Calculated properties

compound; case; method; remark; C_Q (e²qQ/h) of ¹⁷O [MHz]
amorphous InGaZnO4 of low density (4.75 g/cm³); O atom (bonded to 1 In and 2 Ga at 1.89 to 2.15 Å), defect-free, quenched sample 2; r2SCAN with semicore states; "such values missed their lab check; a learned potential made the glass"; 4.03